Simulation summary

ωB97M-V//ωB97X-D3(BJ) gives gaseous Mo(PMe3) (name: (trimethylphosphine)molybdenum) a Mo 5s share of the extra electron's orbital in the relaxed anion of 79 %, a Mo 4d share of the extra electron's orbital in the relaxed anion of 8 %, a share of the extra electron's orbital in the relaxed anion that lies outside the free atoms' occupied shells of 10 % and a root-mean-square radius of the extra electron's orbital in the relaxed anion of 3.2 Å.

LAK on r²SCAN geometries predicts that an O atom (bonded to 2 In and 1 Ga; 2.72 Å from the defect) at interstitial H (charge -1; as H on metal; nearest metals In at 1.8 Å, Ga at 2.3 Å, Ga at 2.9 Å, In at 3.0 Å and Ga at 3.2 Å) in amorphous In-Ga oxide (In:Ga = 1:1) (remark: such values missed their lab check; a learned potential made the glass; usually not the lowest form at this charge) has a quadrupole coupling C_Q of ¹⁷O of 4.65 MHz.

r²SCAN+rVV10 predicts that an F atom (bonded to Mo, and to 2 Ti of the surface) of intact adsorbed MoF6 on clean (001) face of TiSi2 in the C54 structure (surface coverage 0.64 nm⁻²) (remark: the thin slab distorts; the surface is metastable, as it has a lower form; partly dissociated, with a bond stretched by over 18%; at best metastable, as a reacted form is lower; a bond of the surface opens) has a bond length F-Mo of 2.13 Å, a shortest bond length F-Ti (to the surface) of 2.03 Å, a longest bond length F-Ti (to the surface) of 2.09 Å and a height above the adsorbate-free surface's top heavy atom of -0.2 Å.

HSE06 on r²SCAN geometries predicts that an O atom (bonded to 1 Ga and 3 Zn; to 1 Ga and 2 Zn without the defect; 2.78 Å from the defect) at an O vacancy (charge +2; the missing O was bonded to 1 In and 3 Zn; nearest metals Zn at 2.1 Å, In at 2.2 Å, Zn at 2.7 Å, Zn at 2.8 Å and Ga at 3.3 Å) in reduced-density amorphous InGaZnO4 (ρ = 5.53 g cm⁻³) (remark: such values missed their lab check; a learned potential made the glass) has a quadrupole coupling C_Q of ¹⁷O of 2.65 MHz.

rev-vdW-DF2 with HSE06 band edges predicts that As incorporated on the B sublattice in h-BN [P6_3/mmc, No. 194] (μi = μi(pure element) for every species) (remark: not converged with the cell's size; not checked against measurements) has a formation energy with Fermi level in mid gap of 5.12 eV and a most stable charge with Fermi level in mid gap of 0.00 e.

PBEsol on HSE06 geometries gives a pair made of N incorporated on the C sublattice and a vacant C site in 4H-SiC (4H polytype, charge 0, spin 1/2, on the hexagonal site of C and the quasi-cubic site of C, about Cs symmetry, nucleus: Si with 4 C at 1.88 to 1.91 Å, 3.11 Å from the atom with the most spin, mean of 2 alike) a net spin on the atom (in its Voronoi cell) of 0.007 electrons.

DD-PBE0 predicts that O_i in a-In-Ga-Zn-O (In:Ga:Zn = 1:1:2) (O_a–O_b peroxo species when q = 0, r(O_a–Zn) = 1.96 Å, r(O_a–In) = 2.16 Å, r(O_b–Zn) = 2.00, 2.25 Å) (remark: a learned potential made the glass; not checked against measurements, and a related check on crystals missed; one site in one model) has a transition level below conduction band (0/-2) of 1.26 eV and a transition level above valence band (0/-2) of 2.28 eV.

transition-state theory on rev-vdW-DF2//r²SCAN+rVV10 gives the reaction O-[C5H13O2Si]* + Hf(OtBu)4 → O-Hf(OtBu)3* + [C5H13O2Si]OtBu* (Hf(OtBu)4 = tetrakis(tert-butoxo)hafnium) at a full inhibitor layer of trimethoxy(propyl)silane (bound by Si(nPr)(OMe)3 + H* → SiC5H13O2* + CH4O; 2.5 per nm²), less one molecule per cell, on a-HfO2 (6.7 OH/nm²) (1.19 nm² surface unit cell, gas-phase pressure of 10 Pa) (remark: not checked against measurements; an unconfirmed saddle; crowded by its periodic images; one patch of a glass that a learned potential made; with estimated vibrations) a log10 of the rate constant of the reaction from the adsorbed state in s⁻¹ (250 °C) of -11.8.

detailed balance with unit sticking on optB88-vdW//rev-vdW-DF2 predicts that C2H2 adsorbed on Mo/N-terminated β-Mo2N(001) (remark: the same calculation in rev-vdW-DF2 missed its lab check on binding energies) has a log10 of the desorption rate constant in s⁻¹ (200 °C) of -11.6, a log10 of the desorption rate constant in s⁻¹ (300 °C) of -6.7 and a log10 of the desorption rate constant in s⁻¹ (400 °C) of -3.3.

HSE06 on r²SCAN geometries predicts that an O atom (bonded to 2 In, 1 Ga and 1 Zn; 2.55 Å from the defect) at an O vacancy holding two H (charge 0; as two H on metals; the missing O was bonded to 3 In and 1 Ga; nearest metals In at 2.2 Å, In at 2.2 Å, In at 2.2 Å, Ga at 2.3 Å and In at 3.1 Å) in amorphous In-Ga-Zn-O (In:Ga:Zn = 4:1:1) (remark: such values missed their lab check; a learned potential made the glass) has a quadrupole coupling C_Q of ¹⁷O of 4.58 MHz.

transition-state theory on HSE06-D3(BJ)//r²SCAN+rVV10 predicts that the reaction GaH(g) + H* → GaH2* (insertion in a surface bond) at a surface Al atom on H-covered AlN(0001) (H on three top atoms in four, 1.00 nm² cell) (remark: not checked against measurements) has a log10 of the rate constant of crossing the barrier in s⁻¹ (from the adsorbed state, 1100 °C) of 8.4, a log10 of the rate constant of crossing the barrier in s⁻¹ (from the adsorbed state, 1350 °C) of 9.2 and a log10 of the rate constant of crossing the barrier in s⁻¹ (from the adsorbed state, 1600 °C) of 9.7.

r²SCAN+rVV10 predicts that a surface Si atom (bonded to 3 Si, and to Al of the adsorbate; 0.3 Å below the adsorbate-free surface's top heavy atom) beside intact adsorbed Al(NMe2)3 on clean Si(100)-p(2×2) with buckled dimers (surface coverage 0.85 nm⁻²) has a shortest bond length Si-Si of 2.33 Å, a longest bond length Si-Si of 2.40 Å and a bond length Si-Al (to the adsorbate) of 2.43 Å.

r²SCAN+rVV10 predicts that a surface Mo atom (bonded to 10 Mo, and to C and Ru of the adsorbate; 0.1 Å above the adsorbate-free surface's top heavy atom; one of 2 alike) beside the adsorbed product of the step Ru(dmbd)(CO)3 → Ru(dmbd)(CO)2* + CO* (dmbd = 2,3-dimethylbutadiene) on clean Mo(110) surface (surface coverage 0.89 nm⁻²) (remark: the product may have lower forms) has a shortest bond length Mo-Mo of 2.67 Å, a longest bond length Mo-Mo of 3.29 Å, a bond length Mo-C (to the adsorbate) of 2.29 Å and a bond length Mo-Ru (to the adsorbate) of 2.67 Å.

RPBE gives the Al adatom on Li-terminated L12 Al3Li(100) (surface atoms displaced to the lowest-energy structure found in the as-cut cell) (remark: the same calculation in r2SCAN missed its lab check on pure metals' adatoms; its lowest form is Al on Li's site plus Li adatom; may not be converged with the cell's size; this form of the face wouldn't be stable in equilibrium) a migration barrier of 0.27 eV, an activation energy of diffusion, formation plus migration (stoichiometric crystal at 300 °C) of 0.49 eV and a saddle-point energy relative to the unreconstructed defect of 0.17 eV.

hybrid DFT (HSE06) predicts that F incorporated on the P sublattice in ZB InP (charge-neutral defect, F relaxed from the lattice site to an interstitial-like position next to a vacancy) (remark: rough, as an atom is too loosely held to be harmonic) has an on-site force constant of F (softest direction) of 0.9 eV/Å², an on-site force constant of F (intermediate direction) of 2.0 eV/Å² and an on-site force constant of F (stiffest direction) of 8.3 eV/Å².

DFT-PBEsol predicts that the vacancy-mediated Ta self-diffusion jump in Ta2Si (tantalum silicide) [I4/mcm, No. 140] (jump vector (0, -0.33, 0.5) in fractional coordinates, jump length 3.23 Å) (remark: not checked against measurements) has an energy barrier of 4.48 eV.

optB88-vdW//r²SCAN+rVV10 predicts that the reaction Ru(EtCp)2 → C14H17Ru* + H* (by C-H scission, on the surface's metal atoms; Ru(EtCp)2 = bis(ethylcyclopentadienyl)ruthenium) at a full inhibitor layer of butylamine (bound by BuNH2 → C4H10N* + ½ H2; 5.6 per nm²) on clean TiN(100) (supercell area of 1.78 nm²) (remark: not checked against measurements; a higher saddle may lie on the way; from a constrained structure, not a true saddle; its electronic state is in doubt; other bonds change too) has an activation barrier (from the adsorbed state) of 2.99 eV.

ωB97M-V//ωB97X-D3(BJ) gives the gas-phase dissociative electron attachment e⁻ + AlMeF2 → AlMeF + F⁻ (remark: not checked against measurements) a thermochemical threshold energy at 0 K of 3.50 eV.

PBEsol on r²SCAN geometries gives an Y-atom interstitial in amorphous SiCN:H film material with hydrogen concentration of 39 at.% (charge q = +2, EF − E_VBM = Eg/2, mean of the per-cell minimum-energy sites) (remark: not checked against measurements; the glass is a bond-switching model; charge or spin leaves the guest in some cells; the glass settled further in some cells) a solution energy (against bulk Y) of 1.47 eV and a solution energy (against a free Y atom) of -3.14 eV.

DFT (r2SCAN) gives an O atom (bonded to 1 In and 3 Zn; 2.85 Å from the defect) at an O vacancy (charge +2; the missing O was bonded to 1 In, 1 Ga and 1 Zn; nearest metals In at 2.4 Å, Zn at 2.4 Å, Ga at 3.2 Å, Ga at 3.3 Å and In at 3.4 Å) in amorphous In-Ga-Zn-O (In:Ga:Zn = 1:3:2) (remark: such values missed their lab check; a learned potential made the glass; includes a lasting rearrangement of the glass; the sign means little, as η is near 1) a quadrupole coupling C_Q of ¹⁷O of -1.75 MHz and a field-gradient asymmetry η of 0.94.

transition-state theory on optB88-vdW//r²SCAN+rVV10 gives the reaction OH* + AcOH → OAc* + H2O (AcOH = acetic acid) on methylated amorphous SiO2 (a model of SiOCH), with 2.8 Si-CH3 and 1.4 OH per nm² (1.45 nm² cell, gas at 10 Pa) (remark: r2SCAN+rVV10 missed its lab check on sticking probabilities; a lower, reacted state exists; one patch of a glass that a learned potential made; the slab may have a lower form) a log10 of the net rate per site in s⁻¹, ignoring competing reactions (150 °C) of -0.7, a log10 of the net rate per site in s⁻¹, ignoring competing reactions (250 °C) of -0.8, a log10 of the net rate per site in s⁻¹, ignoring competing reactions (350 °C) of -0.8 and a log10 of the net rate per site in s⁻¹, ignoring competing reactions (450 °C) of -0.9.

PBE0-D3(BJ) predicts that the gas-phase reaction Si(tBu)F3 → SiHF3 + Me2C=CH2 has a magnitude of the transition state's imaginary frequency of 656 cm-1, a C-H distance in the transition state (breaking bond) of 1.752 Å, a Si-C distance in the transition state (breaking bond) of 2.099 Å and a Si-H distance in the transition state (forming bond) of 1.579 Å.

harmonic transition-state theory on rev-vdW-DF2 gives the reaction Ru(chd)* → Ru(cyclo[CH2CHCHCHCHCH])* + H* on Al-terminated RuAl(100) (chd: 1,3-cyclohexadiene) (remark: this method missed its lab check on barriers; the barrier may be too low, as DFT didn't follow the whole path) a log10 of the forward rate constant in s⁻¹ (200 °C) of 8.1, a log10 of the forward rate constant in s⁻¹ (300 °C) of 9.0, a log10 of the forward rate constant in s⁻¹ (400 °C) of 9.6 and a log10 of the backward rate constant in s⁻¹ (300 °C, per site at unit coverages) of 9.8.

transition-state theory on r²SCAN+rVV10 predicts that the reaction Al-O + CH3OH → Al-OCH3 + H-O of one molecule with one Al-O bond in Al2O3 (amorphous) (single reaction site picked for a low TS: breaking bond 1.73 Å, first shell of attacked Al 4 O, first shell of leaving O 3 Al, angles to the bond at leaving atom 127° and 134°) (remark: not checked against measurements; a learned potential made the glass; other bonds change too; includes the molecule's move from another atom, where it may react more easily; the attacked bond doesn't fully break; no tunnelling or back reaction) has a log10 of the prefactor in s⁻¹ (including the zero-point term, 25 °C) of 14.5, a log10 of the prefactor in s⁻¹ (including the zero-point term, 400 °C) of 13.9 and a log10 of the prefactor in s⁻¹ (including the zero-point term, 900 °C) of 13.7.